compound & system & method & remark & (+2/-1) charge transition level above the VBM of amorphous In$_2$O$_3$ [eV] \\
\hline
substitutional N on an O site near the amorphous HfO$_2$/amorphous In$_2$O$_3$ interface & 0.6 Å into the amorphous In2O3 from interface 1 & TASK & one site in one model; the glass itself may hold the carrier; includes a wider rearrangement of the stack; the same calculation in HSE06 missed its lab check & 1.56 \\